First-principles data

LaNiPtGa2 (P4/nmm)
functional: DFT (r2SCAN)
interband ε_2 at 3 eV: 11
interband ε_2 at 5 eV: 8.1